r²SCAN+rVV10 gives C₅H₅N₅O (guanine) (P2₁/c) an average QTAIM charge of C of 1.02 e, an average QTAIM charge of H of 0.37 e, an average QTAIM charge of O of -1.26 e and an average QTAIM charge of N of -1.14 e.